Simulation summary

CoGeMn (P$\bar{6}$2m) was studied in PBEsol (remark: without LO-TO splitting), where its highest zone-center phonon frequency equals 337 cm⁻¹.
AuBa (Pnma) was studied in BEEF-vdW, where its density of states within about 0.2 eV of the Fermi level equals 0.662 states/eV per atom.